Ni3Sn-type La₃Al by r2SCAN → volume 31 Å^3/atom
yttrium oxyiodide in No. 166 by HSE06+D3 → volume 24 Å^3/atom
Sc4CS3 in I4/mmm by r2SCAN → volume 17 Å^3/atom
ZnSnSb2 in I-42d, +1.5% biaxial strain in the (110) plane by r2SCAN → volume 32 Å^3/atom